Computed values

Crystal  Space group  Method  Remark  Bulk-to-shear modulus ratio  Speed of sound (longitudinal) [km s⁻¹]  v_t [km s⁻¹]  Debye velocity [km s⁻¹]  θ_Debye [K]  Theoretical minimum κ_L [W/(m·K)]
Ba3Ag3Al8  Immm, No. 71  r²SCAN  metallic, and in good metals electrons carry most of the heat  1.54  4.46  2.63  2.91  298  0.64
Hf6NiSn2  P-62m  r²SCAN  metallic, and in good metals electrons carry most of the heat  1.88  4.25  2.37  2.64  286  0.66
Ba(AsF6)F  P-1  r²SCAN  -  1.94  3.39  1.87  2.08  257  0.68
PtSe  P42/m, No. 84  r²SCAN  -  3.28  4.02  1.87  2.11  232  0.59